Crystal  Space group  Functional  Density of states N(E) averaged over approximately E_F ± 0.2 eV [states/eV per atom]
monoclinic C4 Mo1 Nb2 W1  Cm  SOGGA11  0.527